Ba2OI2 (space group Ibam, #72) by HSE06 -> calculated minimum direct band gap 4.36 eV
PbFCl-type CaHCl by r²SCAN+rVV10 -> ρ 2.59 g/cc, E_compound − E_competing phases -42 meV atom⁻¹, cohesive energy 3.76 eV atom⁻¹; vs observed: density 2.45 g/cm³ (PbClF type, 298 K)
Tl2HfCl6 (space group Fm-3m, #225) by HSE06 -> calculated minimum direct band gap 5.30 eV
KCoO2 (space group I-42d, #122) by PBEsol -> maximum local magnetic moment 1.89 μB, saturation magnetization 0.00 T, spin polarization ratio at the Fermi energy (absolute value) 0.0 %, FM stabilisation energy against the most favourable competing order -204 meV per magnetic atom
Ni2CoF6 (space group P4_2/mnm, #136) by a study of an altermagnet's splitting in HSE06 (with r²SCAN+U's k-mesh correction) (remark: from a coarse k-mesh) -> average altermagnetic spin splitting (HSE06) 0.037 eV
Cs2TiS3 (space group C2/m, #12) by r²SCAN+rVV10 -> volume 34.4 A^3/atom
Sc2CCl2 (space group R-3m, #166) by r²SCAN -> E_f -1.82 eV atom⁻¹
CuFeCl4 (space group C2/c) by r²SCAN+U -> E_f -0.95 eV atom⁻¹
Ra2FeRuO6 (space group P-6m2) by r²SCAN+U -> maximum local magnetic moment 3.89 μB, saturation magnetization 0.00 T, FM stabilisation energy against the most favourable competing order -73 meV per magnetic atom
CsNaAg2Te2 (space group P-6m2, #187) by r²SCAN+rVV10 -> volume 31.3 A^3/atom
CsKMn2N4 (space group F-43m, #216) by r²SCAN -> E_f -0.33 eV atom⁻¹
LiScS2 (space group R-3m, #166) by DD-r²SCANH -> calculated E_gap 2.86 eV
AlHSe (space group P212121) by r²SCAN+rVV10 -> volume 16.4 A^3/atom
SrCaCu2O4 (space group I-42m) by PBE -> volume 13.0 A^3/atom
Ba2PdTeO6 (space group Fm-3m, #225) by PBE -> magnetic moment per atom 0.00 Bohr magnetons per atom
Ca2BeIrO6 (space group Pc, #7) by r²SCAN -> volume 11.5 A^3/atom
ZrPbGeTe (space group P4/nmm, #129) by r²SCAN -> ρ 7.97 g/cc, E_compound − E_competing phases 73 meV atom⁻¹, cohesive energy 4.28 eV atom⁻¹, DOS at EF 0.44 per eV per atom
Th3RuPt2Al3 (space group P-62m, #189) by r²SCAN -> volume 20.9 A^3/atom
MgIn2Te4 (space group I-4, #82) by r²SCAN+rVV10 -> ρ 5.15 g/cc, E_compound − E_competing phases -11 meV atom⁻¹, cohesive energy 3.05 eV atom⁻¹; vs observed: MgIn2Te4 (β-Cu2HgI4 type, I-42m): density 5.39 g/cm³
HgCmF5 (space group P6_3/mmc, #194) by r²SCAN (remark: the magnetic order is undecided) -> maximum local magnetic moment 6.47 μB, saturation magnetization 0.85 T, FM stabilisation energy against the most favourable competing order 0.0 meV per magnetic atom
LiWN2Cl4 (space group I-4, #82) by r²SCAN+U+rVV10 -> calculated minimum direct band gap 1.38 eV
cubic perovskite CsCaF3 (space group Pm-3m) by r²SCAN -> ε∞ (r2SCAN) 2.27
Cu2CoO3 (space group Cmc21) by r²SCAN -> E_f -0.77 eV atom⁻¹
Rh2TaSbO8 (space group Imm2, #44) by HSE06 -> calculated E_gap 1.59 eV